PET-OMat-S (machine-learned potential) run on YLu3As2SbBi [Pm] finished: shear modulus (VRH average) = 39.01 GPa, VRH Young's modulus = 98.05 GPa, maximum phonon frequency at Γ (simulation cell) = 180.3 cm⁻¹, energy of mixing ΔE_mix (reference states: Lu4As2SbBi and Y4As2SbBi, both in space group P2/m) = 1.796 meV per atom, Voigt-Reuss-Hill Poisson ratio ν_VRH = 0.257, longitudinal wave speed cL in a polycrystal = 3.727 km s⁻¹
HSE06 run on KMgSbBr2Cl4 [C2, monoclinic] finished: shear modulus (VRH average) = 5.60 GPa, VRH Young's modulus = 14.92 GPa, energy of mixing ΔE_mix (reference states: KMgSbCl6 and KMgSbBr6, both in space group P312) = -0.080 meV per atom, Voigt-Reuss-Hill Poisson ratio ν_VRH = 0.333, longitudinal wave speed cL in a polycrystal = 2.822 km s⁻¹, transverse acoustic velocity vT in polycrystalline form = 1.411 km s⁻¹
SevenNet-l3i5 (machine-learned potential) run on Mg2GeO4 [R-3, rhombohedral] finished: shear modulus (VRH average) = 30.21 GPa, VRH Young's modulus = 82.16 GPa, elastic modulus C11 = 130.7 GPa, elastic modulus C12 = 83.67 GPa, elastic modulus C13 = 66.05 GPa, elastic modulus C33 = 191.5 GPa; vs experiment: Mg2GeO4 (spinel, Fd-3m): shear modulus 110 GPa (single crystal, 298 K)
EAM (force field) run on Pt4Ag [I4/m] finished: shear modulus (VRH average) = 64.52 GPa, VRH Young's modulus = 179.1 GPa, elastic modulus C11 = 339.6 GPa, elastic modulus C12 = 223.8 GPa, elastic modulus C13 = 237.6 GPa, elastic modulus C33 = 326.7 GPa
MACE-MPA-0 (machine-learned potential) run on SrTaNO2 [Pmc21, orthorhombic] finished: shear modulus (VRH average) = 84.91 GPa, VRH Young's modulus = 212.7 GPa, Voigt-Reuss-Hill Poisson ratio ν_VRH = 0.253, longitudinal wave speed cL in a polycrystal = 5.774 km s⁻¹, transverse acoustic velocity vT in polycrystalline form = 3.322 km s⁻¹, ΘD (elastic) = 460.4 K
EAM (force field) run on Ni-Cu-Al compound Ni2CuAl2 [P3m1, trigonal] finished: shear modulus (VRH average) = 18.50 GPa, VRH Young's modulus = 52.27 GPa, elastic modulus C11 = 128.4 GPa, elastic modulus C12 = 105.5 GPa, elastic modulus C13 = 69.78 GPa, elastic modulus C33 = 151.6 GPa
PET-OMat-S+D3(BJ) (machine-learned potential) run on Ga2GeTe [I-42d, tetragonal] finished: shear modulus (VRH average) = 27.41 GPa, VRH Young's modulus = 69.37 GPa, elastic modulus C11 = 73.52 GPa, elastic modulus C12 = 38.06 GPa, elastic modulus C13 = 36.41 GPa, elastic modulus C33 = 74.40 GPa
EAM (force field) run on Mg2Pd5Ag4Au [Cm] finished: shear modulus (VRH average) = 28.23 GPa, VRH Young's modulus = 77.92 GPa, maximum phonon frequency at Γ (simulation cell) = 313.9 cm⁻¹, energy of mixing ΔE_mix (reference states: Mg2Pd5Au5 and Mg2Pd5Ag5, both in space group C2/m) = 4.065 meV per atom, Voigt-Reuss-Hill Poisson ratio ν_VRH = 0.380, longitudinal wave speed cL in a polycrystal = 3.811 km s⁻¹
PET-OMAD-S (machine-learned potential) run on Ag3ZnAl6 [P-3m1] (remark: doubtful: the cell is unstable against strain in DFT) finished: shear modulus (VRH average) = 26.18 GPa, VRH Young's modulus = 71.98 GPa, elastic modulus C11 = 131.4 GPa, elastic modulus C12 = 73.66 GPa, elastic modulus C13 = 71.90 GPa, elastic modulus C33 = 167.6 GPa
SevenNet-0 (machine-learned potential) run on Os-Ru-Rh compound OsRuRh8 [P2/m, monoclinic] finished: shear modulus (VRH average) = 57.68 GPa, VRH Young's modulus = 160.8 GPa, maximum phonon frequency at Γ (simulation cell) = 217.4 cm⁻¹, energy of mixing ΔE_mix (reference states: RuRh4 and OsRh4, both in space group R-3m) = 1.760 meV per atom, Voigt-Reuss-Hill Poisson ratio ν_VRH = 0.394, longitudinal wave speed cL in a polycrystal = 5.037 km s⁻¹
PET-OMat-S (machine-learned potential) run on Zn3Al3AsP2S3 [Cm] finished: shear modulus (VRH average) = 39.29 GPa, VRH Young's modulus = 99.44 GPa, maximum phonon frequency at Γ (simulation cell) = 440.8 cm⁻¹, energy of mixing ΔE_mix (reference states: ZnAlAsS and ZnAlPS, both in space group R3m) = -0.112 meV per atom, Voigt-Reuss-Hill Poisson ratio ν_VRH = 0.266, longitudinal wave speed cL in a polycrystal = 6.047 km s⁻¹
SevenNet-0 (machine-learned potential) run on ordered Hf0.75Zr0.25N [P63/mmc, hexagonal] finished: shear modulus (VRH average) = 99.81 GPa, VRH Young's modulus = 266.7 GPa, elastic modulus C11 = 391.1 GPa, elastic modulus C12 = 209.6 GPa, elastic modulus C13 = 213.3 GPa, elastic modulus C33 = 386.4 GPa